DFT results

* diffusion of the pair of substitutional Al and a vacancy on Si sites along the Σ5 (310)[001] symmetric tilt grain boundary in fluorite CoSi2: RPBE (remark: not checked against measurements) segregation energy from the same defect in bulk CoSi2 (negative if bound) -1.64 eV